First-principles data

CsRbLiAlH6 (P3m1); WC (remark: doubtful: it includes the strain energy of another functional's geometry); ΔE_mix vs. P-3m1 Rb2LiAlH6 and P-3m1 Cs2LiAlH6: 2.635 meV/atom